Simulation summary

With G0W0@r²SCAN, we obtain for GaAgIr2 [P4/mmm] a lifetime of electrons at 2 eV by G0W0 of 5.6 fs, an inelastic mean free path of electrons at 2 eV by G0W0 of 4.5 nm, an inelastic mean free path of electrons at 5 eV by G0W0 of 2.3 nm, a lifetime of holes at 2 eV by G0W0 of 2.6 fs and an inelastic mean free path of holes at 2 eV by G0W0 of 0.79 nm. Calculations on La2TeBr2 [R-3m] with G0W0@r²SCAN yield a lifetime of electrons at 2 eV by G0W0 of 1.7 fs, an inelastic mean free path of electrons at 2 eV by G0W0 of 0.3 nm and an inelastic mean free path of electrons at 5 eV by G0W0 of 0.4 nm. With G0W0@r²SCAN, we obtain for AlTi2Ge3 [Amm2] a lifetime of electrons at 2 eV by G0W0 of 7.8 fs, an inelastic mean free path of electrons at 2 eV by G0W0 of 1.7 nm, an inelastic mean free path of electrons at 5 eV by G0W0 of 0.82 nm, a lifetime of holes at 2 eV by G0W0 of 8.1 fs and an inelastic mean free path of holes at 2 eV by G0W0 of 4.2 nm. With G0W0@r²SCAN, we obtain for Ti3MgN4 [Cmmm] a lifetime of electrons at 2 eV by G0W0 of 2.6 fs, an inelastic mean free path of electrons at 2 eV by G0W0 of 0.46 nm, an inelastic mean free path of electrons at 5 eV by G0W0 of 0.3 nm, a lifetime of holes at 2 eV by G0W0 of 9.2 fs and an inelastic mean free path of holes at 2 eV by G0W0 of 3.9 nm. Calculations on SnNi4As3 [Imm2] with G0W0@r²SCAN yield a lifetime of electrons at 2 eV by G0W0 of 6.7 fs, an inelastic mean free path of electrons at 2 eV by G0W0 of 4.5 nm, an inelastic mean free path of electrons at 5 eV by G0W0 of 2.11 nm, a lifetime of holes at 2 eV by G0W0 of 5.6 fs and an inelastic mean free path of holes at 2 eV by G0W0 of 0.5 nm. With G0W0@r²SCAN, we obtain for Sr3Ag2 [R-3] a lifetime of electrons at 2 eV by G0W0 of 3.1 fs, an inelastic mean free path of electrons at 2 eV by G0W0 of 0.6 nm, an inelastic mean free path of electrons at 5 eV by G0W0 of 0.219 nm, a lifetime of holes at 2 eV by G0W0 of 3.2 fs and an inelastic mean free path of holes at 2 eV by G0W0 of 0.9 nm. Calculations on Sc2SiAs [Cmcm] with G0W0@r²SCAN yield a lifetime of electrons at 2 eV by G0W0 of 7.4 fs, an inelastic mean free path of electrons at 2 eV by G0W0 of 2.1 nm, an inelastic mean free path of electrons at 5 eV by G0W0 of 0.6 nm, a lifetime of holes at 2 eV by G0W0 of 10.3 fs and an inelastic mean free path of holes at 2 eV by G0W0 of 3.1 nm. With G0W0@r²SCAN, we obtain for calcium digermanide [P-3m1] a lifetime of electrons at 2 eV by G0W0 of 12.3 fs, an inelastic mean free path of electrons at 2 eV by G0W0 of 5.6 nm, an inelastic mean free path of electrons at 5 eV by G0W0 of 1.1 nm, a lifetime of holes at 2 eV by G0W0 of 12.5 fs and an inelastic mean free path of holes at 2 eV by G0W0 of 7.4 nm. Calculations on Pt2MgGe [Cmcm] with G0W0@r²SCAN yield a lifetime of electrons at 2 eV by G0W0 of 11.4 fs, an inelastic mean free path of electrons at 2 eV by G0W0 of 8.7 nm, an inelastic mean free path of electrons at 5 eV by G0W0 of 2.7 nm, a lifetime of holes at 2 eV by G0W0 of 11.1 fs and an inelastic mean free path of holes at 2 eV by G0W0 of 3.5 nm. With G0W0@r²SCAN, we obtain for HgSbAs [R3m] a lifetime of electrons at 2 eV by G0W0 of 8.3 fs, an inelastic mean free path of electrons at 2 eV by G0W0 of 6.1 nm, an inelastic mean free path of electrons at 5 eV by G0W0 of 1.8 nm, a lifetime of holes at 2 eV by G0W0 of 12.4 fs and an inelastic mean free path of holes at 2 eV by G0W0 of 7.8 nm. Calculations on Pd2Ag2Al [I4/mmm] with G0W0@r²SCAN yield a lifetime of electrons at 2 eV by G0W0 of 12.0 fs, an inelastic mean free path of electrons at 2 eV by G0W0 of 14.6 nm, an inelastic mean free path of electrons at 5 eV by G0W0 of 3.34 nm, a lifetime of holes at 2 eV by G0W0 of 16.0 fs and an inelastic mean free path of holes at 2 eV by G0W0 of 5.5 nm. Calculations on YPd5Al2 [I4/mmm] with G0W0@r²SCAN yield a lifetime of electrons at 2 eV by G0W0 of 14.0 fs, an inelastic mean free path of electrons at 2 eV by G0W0 of 5.5 nm, an inelastic mean free path of electrons at 5 eV by G0W0 of 1.4 nm, a lifetime of holes at 2 eV by G0W0 of 14.7 fs and an inelastic mean free path of holes at 2 eV by G0W0 of 3.4 nm. Calculations on delta-Al3Ni2 [P-3m1] with G0W0@r²SCAN yield a lifetime of electrons at 2 eV by G0W0 of 10.7 fs, an inelastic mean free path of electrons at 2 eV by G0W0 of 8.5 nm, an inelastic mean free path of electrons at 5 eV by G0W0 of 3.13 nm, a lifetime of holes at 2 eV by G0W0 of 9.2 fs and an inelastic mean free path of holes at 2 eV by G0W0 of 1.1 nm. Calculations on InSb2Te4 [R-3m] with G0W0@r²SCAN yield a lifetime of electrons at 2 eV by G0W0 of 9.7 fs, an inelastic mean free path of electrons at 2 eV by G0W0 of 6.3 nm, an inelastic mean free path of electrons at 5 eV by G0W0 of 1.7 nm, a lifetime of holes at 2 eV by G0W0 of 8.5 fs and an inelastic mean free path of holes at 2 eV by G0W0 of 4.7 nm. Calculations on Al3Mo [Immm] with G0W0@r²SCAN yield a lifetime of electrons at 2 eV by G0W0 of 7.1 fs, an inelastic mean free path of electrons at 2 eV by G0W0 of 3.5 nm, an inelastic mean free path of electrons at 5 eV by G0W0 of 1.6 nm, a lifetime of holes at 2 eV by G0W0 of 10.8 fs and an inelastic mean free path of holes at 2 eV by G0W0 of 3.6 nm. With G0W0@r²SCAN, we obtain for Hf2GeAs3 [P-4m2] a lifetime of electrons at 2 eV by G0W0 of 18.3 fs, an inelastic mean free path of electrons at 2 eV by G0W0 of 9.8 nm, an inelastic mean free path of electrons at 5 eV by G0W0 of 1.3 nm, a lifetime of holes at 2 eV by G0W0 of 7.7 fs and an inelastic mean free path of holes at 2 eV by G0W0 of 2.6 nm. With G0W0@r²SCAN, we obtain for Y5Sb4Te [Immm] a lifetime of electrons at 2 eV by G0W0 of 7.2 fs, an inelastic mean free path of electrons at 2 eV by G0W0 of 3.2 nm, an inelastic mean free path of electrons at 5 eV by G0W0 of 1.1 nm, a lifetime of holes at 2 eV by G0W0 of 14.9 fs and an inelastic mean free path of holes at 2 eV by G0W0 of 4.9 nm. With G0W0@r²SCAN, we obtain for Al2YSi2 [P-3m1] a lifetime of electrons at 2 eV by G0W0 of 7.9 fs, an inelastic mean free path of electrons at 2 eV by G0W0 of 4.8 nm, an inelastic mean free path of electrons at 5 eV by G0W0 of 1.33 nm, a lifetime of holes at 2 eV by G0W0 of 16.6 fs and an inelastic mean free path of holes at 2 eV by G0W0 of 9.0 nm. Calculations on Zr2NTe [R3m] with G0W0@r²SCAN yield a lifetime of electrons at 2 eV by G0W0 of 5.5 fs, an inelastic mean free path of electrons at 2 eV by G0W0 of 2.2 nm, an inelastic mean free path of electrons at 5 eV by G0W0 of 0.5 nm, a lifetime of holes at 2 eV by G0W0 of 7.6 fs and an inelastic mean free path of holes at 2 eV by G0W0 of 2.8 nm. With G0W0@r²SCAN, we obtain for Hf4ScN4 [I4/m] a lifetime of electrons at 2 eV by G0W0 of 6.8 fs, an inelastic mean free path of electrons at 2 eV by G0W0 of 3.6 nm, an inelastic mean free path of electrons at 5 eV by G0W0 of 0.5 nm, a lifetime of holes at 2 eV by G0W0 of 6.0 fs and an inelastic mean free path of holes at 2 eV by G0W0 of 2.1 nm. Calculations on Bi2Au [Pa-3] with G0W0@r²SCAN yield a lifetime of electrons at 2 eV by G0W0 of 9.2 fs, an inelastic mean free path of electrons at 2 eV by G0W0 of 4.5 nm, an inelastic mean free path of electrons at 5 eV by G0W0 of 1.3 nm, a lifetime of holes at 2 eV by G0W0 of 6.2 fs and an inelastic mean free path of holes at 2 eV by G0W0 of 4.0 nm. With G0W0@r²SCAN, we obtain for SnPt2Li2 [P-3m1] a lifetime of electrons at 2 eV by G0W0 of 6.3 fs, an inelastic mean free path of electrons at 2 eV by G0W0 of 6.1 nm, an inelastic mean free path of electrons at 5 eV by G0W0 of 1.38 nm, a lifetime of holes at 2 eV by G0W0 of 8.8 fs and an inelastic mean free path of holes at 2 eV by G0W0 of 1.6 nm. Calculations on Zr2InSe4 [P2/m] with G0W0@r²SCAN yield a lifetime of electrons at 2 eV by G0W0 of 2.2 fs, an inelastic mean free path of electrons at 2 eV by G0W0 of 0.8 nm, an inelastic mean free path of electrons at 5 eV by G0W0 of 0.8 nm, a lifetime of holes at 2 eV by G0W0 of 8.1 fs and an inelastic mean free path of holes at 2 eV by G0W0 of 2.69 nm. Calculations on InTa2Se4 [Imm2] with G0W0@r²SCAN yield a lifetime of electrons at 2 eV by G0W0 of 9.6 fs, an inelastic mean free path of electrons at 2 eV by G0W0 of 3.2 nm, an inelastic mean free path of electrons at 5 eV by G0W0 of 0.8 nm, a lifetime of holes at 2 eV by G0W0 of 6.5 fs and an inelastic mean free path of holes at 2 eV by G0W0 of 1.9 nm. Calculations on Zn2AuAg [Fm-3m] with G0W0@r²SCAN yield a lifetime of electrons at 2 eV by G0W0 of 25.1 fs, an inelastic mean free path of electrons at 2 eV by G0W0 of 26.8 nm, an inelastic mean free path of electrons at 5 eV by G0W0 of 6.0 nm, a lifetime of holes at 2 eV by G0W0 of 14.1 fs and an inelastic mean free path of holes at 2 eV by G0W0 of 15.4 nm. Calculations on Al8Cu4Th [I4/mmm] with G0W0@r²SCAN yield a lifetime of electrons at 2 eV by G0W0 of 6.8 fs, an inelastic mean free path of electrons at 2 eV by G0W0 of 2.8 nm, an inelastic mean free path of electrons at 5 eV by G0W0 of 0.7 nm, a lifetime of holes at 2 eV by G0W0 of 14.3 fs and an inelastic mean free path of holes at 2 eV by G0W0 of 6.3 nm. With G0W0@r²SCAN, we obtain for Ti3TlTe6 [P-3m1] a lifetime of electrons at 2 eV by G0W0 of 2.81 fs, an inelastic mean free path of electrons at 2 eV by G0W0 of 0.8 nm, an inelastic mean free path of electrons at 5 eV by G0W0 of 0.9 nm, a lifetime of holes at 2 eV by G0W0 of 6.6 fs and an inelastic mean free path of holes at 2 eV by G0W0 of 2.1 nm. Calculations on ScZrSn [P63/mmc] (start: r²SCAN) with G0W0@r²SCAN yield a lifetime of electrons at 2 eV by G0W0 of 4.6 fs, an inelastic mean free path of electrons at 2 eV by G0W0 of 1.2 nm, a lifetime of holes at 2 eV by G0W0 of 4.2 fs, an inelastic mean free path of holes at 2 eV by G0W0 of 1.2 nm and an inelastic mean free path of electrons at 5 eV by G0W0 of 0.3 nm. With G0W0@r²SCAN, we obtain for CsCd [P-1] a lifetime of electrons at 2 eV by G0W0 of 2.83 fs, an inelastic mean free path of electrons at 2 eV by G0W0 of 0.7 nm, an inelastic mean free path of electrons at 5 eV by G0W0 of 0.3 nm, a lifetime of holes at 2 eV by G0W0 of 2.0 fs and an inelastic mean free path of holes at 2 eV by G0W0 of 1.3 nm. Calculations on InNi2Ca2 [Cmmm] (start: r²SCAN) with G0W0@r²SCAN yield a lifetime of electrons at 2 eV by G0W0 of 5.3 fs, an inelastic mean free path of electrons at 2 eV by G0W0 of 2.5 nm, a lifetime of holes at 2 eV by G0W0 of 2.5 fs, an inelastic mean free path of holes at 2 eV by G0W0 of 0.3 nm and an inelastic mean free path of electrons at 5 eV by G0W0 of 0.6 nm. With G0W0@r²SCAN, we obtain for Zn3Rh4Sb [Im-3m] a lifetime of electrons at 2 eV by G0W0 of 9.9 fs, an inelastic mean free path of electrons at 2 eV by G0W0 of 8.6 nm, an inelastic mean free path of electrons at 5 eV by G0W0 of 1.7 nm, a lifetime of holes at 2 eV by G0W0 of 4.5 fs and an inelastic mean free path of holes at 2 eV by G0W0 of 1.1 nm. Calculations on SnAgCa [P-6m2] with G0W0@r²SCAN yield a lifetime of electrons at 2 eV by G0W0 of 12.2 fs, an inelastic mean free path of electrons at 2 eV by G0W0 of 5.3 nm, an inelastic mean free path of electrons at 5 eV by G0W0 of 0.75 nm, a lifetime of holes at 2 eV by G0W0 of 4.1 fs and an inelastic mean free path of holes at 2 eV by G0W0 of 2.6 nm.